First-principles data

compound; symmetry; system; theory; remark; result
TiTa2Nb3C3; R3; Hf substituting for Ti, 1 in 4; r2SCAN+D3(BJ)+SOC; -; density of states within about 0.4 eV of the Fermi level 0.495 states/eV per atom
titanium(IV) selenide; Fd-3m; (001) slab, 12.6 Å film; vdW-DF3-opt2; -; work function 5.7 eV
Y4O; Pm-3m; -; r2SCAN; -; lattice constant a 4.964 Å
Pt2Au; I4/mmm; (110) surface, 4.0 Å film; r2SCAN; -; "mean distance to the nearest neighbour 2.736 Å; distance between the film's outermost nuclei 2.136 Å; shortest distance between two atoms 2.668 Å"
Pd5Al6; C2/m; zinc dopant on an aluminum site (12-fold site), 1 in 30; HISS; -; density of states within about 0.4 eV of the Fermi level 0.251 states/eV per atom
Cd3HgZn3Te7; Cm; -; HSE06; -; "calculated widest gap near the Fermi level 1.423 eV; calculated gap between filled and empty levels 1.423 eV"
NiPt3Ag2Cu2Al8; Fmm2; -; r2SCAN; -; mean distance from Ni to its 12 nearest neighbours 2.729 Å
Y5PdTe4; I4/m; -; r2SCAN; -; "lattice constant a 9.660 Å; lattice constant c 6.157 Å; density 6.135 g/cm³; mean distance to the nearest neighbour 2.928 Å; shortest distance between two atoms 2.765 Å"
Mg3Sc2SiO8; Cm; neutral Mg vacancy (site 2 of 3), 28-atom cell; DD-r2SCANH; doubtful; calculated widest gap near the Fermi level 3.231 eV
CaLa2O2; I4/mmm; (101) slab, 12.0 Å film; SCAN+rVV10; -; density of states within about 0.2 eV of the Fermi level 0.809 states/eV per atom
TaCo2Ni; -; film with its surfaces parallel to the (0001) planes, about 12 Å thick (on the ordered crystal's own axes), with Cu for the outermost Co; HSE06; -; calculated band gap 0.0 eV
ScGeSe3; Cmc21; -; rVV10; without LO-TO splitting; highest zone-center phonon frequency 257 cm⁻¹
Ag2Al6As3PTe4; Fmm2; -; TPSS; doubtful: it includes the strain energy of another functional's geometry; formation energy -0.4 eV per atom
Co2Pt2Ni3; R3m; -; SevenNet-l3i5 (machine-learned potential); -; "elastic constant C44 66.40 GPa; Poisson's ratio (Hill average) 0.341; longitudinal speed of sound in a polycrystal 4.849 km/s; transverse speed of sound in a polycrystal 2.380 km/s; elastic Debye temperature 341.1 K"
SrFeO6I; P312; (11-20) slab, 10.4 Å film; HISS; not the ground state; largest spin moment on one atom 3.283 μB
Li6AsSb; P-6m2; -; PBEsol; -; "lattice constant a 4.515 Å; lattice constant c 8.035 Å; density 2.790 g/cm³; mean distance to the nearest neighbour 2.595 Å; shortest distance between two atoms 2.532 Å"
TiVAl2; -; film with its surfaces parallel to the (100) planes, about 8 Å thick ({110} on the underlying tetragonal axes); r2SCAN; -; density of states within about 0.2 eV of the Fermi level 0.638 states/eV per atom
Sc4IrZn3; P4/mmm; tungsten dopant on a scandium site, 1 in 16; r2SCAN; -; "lattice constant a 4.632 Å; lattice constant c 6.576 Å; mean distance from the doped site to its 14 nearest neighbours 2.969 Å; change in volume per atom -1.286 %"
Hg10SSeTe8; P1; bismuth dopant on a tellurium site (site 7 of 8), 1 in 16; LDA; doubtful: the moment doesn't fit the electron count, so bands are partly filled on this k-mesh; "net spin moment of the cell 0.539 μB; largest spin moment on one atom 0.171 μB"
Ag5Al7; Pm; -; r2SCAN; -; density of states within about 0.4 eV of the Fermi level 0.277 states/eV per atom
TaNb2O6; P42/mnm; (001) slab, 8.7 Å film; r2SCAN; -; work function 3.2 eV
CeAgSi2; Cmcm; -; HSE03; -; "density of states within about 0.2 eV of the Fermi level 0.204 states/eV per atom; spin polarisation near the Fermi level -0.81 %; largest spin moment on one atom 0.949 μB"
ZnTiNb2O8; P2; neutral vacant niobium site (4-fold site), 24-atom cell; HSE06; -; "calculated gap between filled and empty levels 0.481 eV; net spin moment of the cell 5 μB; largest spin moment on one atom 1.068 μB"
WCl3Br; C2/m; Te substituting for Br, 1 in 6; r2SCAN+D3(BJ); -; largest spin moment on one atom 0.320 μB